With HSE06 (partly with r2SCAN force constants) + T-matrix and Boltzmann transport, we obtain for substitutional hafnium on the magnesium site in magnesia (N_defect = 1e20 cm^-3, charge state +2, free-carrier scattering omitted) (remark: the same calculation in r2SCAN missed its lab check on dopants that give free carriers; the defect's scattering is probably a little low) a kL (T = 200 K) of 48.1 W/(m·K), a kL (T = 400 K) of 28.4 W/(m·K) and a kL (T = 600 K) of 19.5 W/(m·K).
Calculations on substitutional beryllium on the germanium site in zinc blende Ge0.5Si0.5 (modeled as ordered, q = -2 defects at 1E20/cm³, no phonon scattering by electrons or holes) with r2SCAN + T-matrix and Boltzmann transport (remark: this method missed its lab check on dopants that give free carriers; the real, disordered material conducts heat much less well) yield a kL (T = 200 K) of 110 W/(m·K), a kL (T = 400 K) of 62.5 W/(m·K) and a kL (T = 600 K) of 44.5 W/(m·K).
Calculations on fluorine at an interstitial site in alpha-beryllia (charge state -1, free-carrier scattering neglected, defect concentration 1 × 10²⁰ cm⁻³, directionally averaged) with HSE06 (partly with r2SCAN force constants) + T-matrix and Boltzmann transport (remark: the same calculation in r2SCAN missed its lab check on dopants that give free carriers; the defect's scattering is probably a little low) yield a kL (T = 200 K) of 220 W/(m·K), a kL (T = 400 K) of 122 W/(m·K) and a kL (T = 600 K) of 90.7 W/(m·K).
Calculations on substitutional calcium on the silicon site in 4H-silicon carbide (polytype 4H, cubic (k) Si site, charge state -2, N_def = 1E20 cm^-3, direction-averaged, carrier scattering of phonons omitted) with PBEsol (partly with r2SCAN force constants) + T-matrix and Boltzmann transport (remark: the same calculation in r2SCAN missed its lab check on dopants that give free carriers; the defect's scattering is probably a little low; from a small supercell, whose images affect the defect strongly) yield a kL (T = 200 K) of 282 W/(m·K), a kL (T = 400 K) of 127 W/(m·K) and a kL (T = 600 K) of 86.9 W/(m·K).
With r2SCAN + T-matrix and Boltzmann transport, we obtain for substitutional iron on the boron site in cubic boron arsenide (N_defect = 1e20 cm^-3, charge state +1, free-carrier scattering omitted) (remark: this method missed its lab check on dopants that give free carriers) a kL (T = 200 K) of 224 W/(m·K), a kL (T = 400 K) of 140 W/(m·K) and a kL (T = 600 K) of 109 W/(m·K).
With HSE06 (partly with r2SCAN force constants) + T-matrix and Boltzmann transport, we obtain for Ru on C's site in C (Fd-3m) (neutral, 1e20 defects/cm³) (remark: the same calculation in r2SCAN missed its lab check; from a small supercell, whose images affect the defect strongly) a kL (T = 200 K) of 800 W/(m·K), a kL (T = 400 K) of 537 W/(m·K) and a kL (T = 600 K) of 476 W/(m·K).
With PBEsol (partly with r2SCAN force constants) + T-matrix and Boltzmann transport, we obtain for interstitial K in diamond cubic Si (Fd-3m) (charge +1, no free-carrier scattering, 1e20 defects/cm³) (remark: the same calculation in r2SCAN missed its lab check on dopants that give free carriers) a kL (T = 200 K) of 118 W/(m·K), a kL (T = 400 K) of 57.8 W/(m·K) and a kL (T = 600 K) of 39.4 W/(m·K).
Calculations on Ba on Ga's site in wurtzite GaN (P63mc) (charge -1, no free-carrier scattering, 1e20 defects/cm³, averaged over directions) with r2SCAN + T-matrix and Boltzmann transport (remark: this method missed its lab check on dopants that give free carriers; the defect's scattering is probably a little low) yield a kL (T = 200 K) of 107 W/(m·K), a kL (T = 400 K) of 66.8 W/(m·K) and a kL (T = 600 K) of 51.1 W/(m·K).